First-principles data

- 4H-SiC in P63mc, Mn on Si's site, on the hexagonal site of Si, net spin 2 μB at charge +1 and 3 μB at charge 0: HSE06 (remark: such energies were too low in their lab check) Eem for electron capture at q = +1 (vertical, if radiative) 1.70 eV, vertical defect-to-conduction-band transition energy, initial charge 0 2.46 eV, vertical photoluminescence energy for hole capture at charge 0 0.68 eV, vertical optical ionization energy, hole to the valence band, initial charge state +1 1.44 eV
- m-HfO2, interstitial titanium, charge +1, spin 1/2, about Ci symmetry, nucleus: O with 1 Ti at 2.02 Å and 3 Hf at 2.15 to 2.17 Å, 2.02 Å from the atom with the most spin, mean of 2 alike: r2SCAN on HSE06 geometries (remark: in a test radical the isotropic part was over 25% off the all-electron value) ¹⁷O A_iso -1.42 MHz, ¹⁷O dipolar hyperfine coupling T (A∥ = a_iso + 2T) -4.01 MHz
- SiO2/Si(110), Si atom (bonded to 4 Si at 2.35 to 2.36 Å; 2.5 Å from the defect's centre; 8.4 Å into the Si from the interface) at interstitial H (charge -1; 8.2 Å into the Si from the interface) in a stack: HSE06 (remark: one small model of the interface) IAO partial charge on Si in the ground state 0.02 e
- otherwise bare GaN(10-10), reaction NH3(g) + H* → NH2* + H2(g) (exchange with a surface group; the molecule's H atom bonds to the surface group's H atom, and the rest of the molecule stays on the surface) at a surface Ga atom, 1.32 nm² cell: RPBE//r2SCAN+rVV10 (remark: not checked against measurements) Ea (relative to the adsorbed state) 1.67 eV, ETS − E(separated reactants) 0.59 eV, reverse barrier from the adsorbed products 0.54 eV
- quartz (SiO2) in P3221, carbon-copper pair (C_O–Cu_i), charge 0, C1 symmetry: RPBE at r2SCAN's lattice mean C–Si distance (defect C to 2 Si neighbours) 1.764 Å
- single interstitial Ru atom in a-HfSiO4, charge +1, Fermi level at mid-gap, mean over cells' lowest sites: DD-PBE0 on r2SCAN geometries (remark: not checked against measurements; a learned potential made the glass) solution energy relative to a free ruthenium atom -2.77 eV
- amorphous-phase InGaZnO4, O atom (bonded to 1 In, 1 Ga and 1 Zn; 2.87 Å from the defect) at an O vacancy holding two H (charge 0; as two H on metals; the missing O was bonded to 2 In, 1 Ga and 1 Zn; nearest metals In at 2.1 Å, Zn at 2.2 Å, Ga at 2.3 Å, In at 2.6 Å and Zn at 3.0 Å): r2SCAN (remark: not checked against measurements; a learned potential made the glass; with the core hole its sign may differ) O 1s binding energy shift without final-state effects, relative to the O average in the defect-free film -0.39 eV, ΔEB(O 1s, initial state) with respect to the same site in the defect-free cell -0.11 eV
- elementary step AlH(CH3)2Br* + TiBr3* → Ti(CH3)Br3* + AlH(CH3)Br* on Al-terminated Al3Ti(110): harmonic transition-state theory on RPBE//rev-vdW-DF2 (remark: the program warned about an electronic state) log₁₀(k1/s⁻¹), forward step, per site with θ = 1 for each adsorbed reactant, T = 200 °C 5.3, log₁₀(k1/s⁻¹), forward step, per site with θ = 1 for each adsorbed reactant, T = 300 °C 6.5, log₁₀(k1/s⁻¹), forward step, per site with θ = 1 for each adsorbed reactant, T = 400 °C 7.3, log10 of the reverse rate coefficient in s⁻¹ per surface site at 300 °C, for unit coverages of the reacting species 4.5
- Si(100)-2×1:H, with a single H on every dimer atom, reaction hexyne → C6H10* (in which the surface's Si-Si bond parts; hexyne = 3-hexyne), 1.18 nm² cell: optB88-vdW//r2SCAN+rVV10 (remark: not checked against measurements) ΔEr for forming the adsorbed products from the non-interacting reactants -1.97 eV
- titanium phosphide TiP2 in Pnma, r2SCAN structure, axes b < a < c: PBEsol average Fermi velocity 3.63 ×10⁵ m/s
- gallium arsenide GaAs in F-43m, in shear on (001) along [100], other stresses relaxed: r2SCAN strain normal to the shear plane at 1.4% shear strain 0.0 %, strain normal to the shear plane at 3.5% shear strain 0.1 %, strain normal to the shear plane at 7% shear strain 0.5 %, strain normal to the shear plane at 10.5% shear strain 1.1 %, strain normal to the shear plane at 14% shear strain 1.9 %, strain normal to the shear plane at 17.5% shear strain 2.9 %
- Ti(N(CH3)2)CpN adsorbed on N/Ti-terminated TiN(100): RPBE//rev-vdW-DF2 (remark: the same calculation in rev-vdW-DF2 missed its lab check) formation energy relative to Ti(s), CH4(g), NH3(g) and H2(g) 7.35 eV